Computed values

When the reaction N2H4 → NHNH2* + H* (dissociative adsorption) on bare Ge(100), with buckled dimers (p(2×2)) (1.28 nm² cell) is calculated with r2SCAN+rVV10, the new H-Ge bond length in the product is 1.54 Å and the new N-Ge bond length in the product is 1.87 Å.